- CaO₅V₂ (P2₁/m, #11), Ir on the Ca site, 1 in 4: OFR2 (remark: doubtful: it includes the strain energy of another functional's geometry) substitution energy 7.99 eV